Computed values

When a shorted capacitor of wurtzite Al0.67Sc0.33N (0001) between Mo(110) electrodes (8 cation planes thick, ordered alloy with zigzag chains of the rarer cation, bcc Mo strained to fit the film, abrupt single-domain model, with 1/3 H added for each outermost cation at its top interface, polarized toward the top interface, at the interface that the polarization points away from) is calculated with r2SCAN+rVV10 (remark: not checked against measurements), the 2D density of Sc(film)···Mo(electrode) close contacts is 15.7 per nm², the min. contact length (film Sc to electrode Mo) is 2.74 Å and the avg. contact length, film Sc to electrode Mo is 3.28 Å.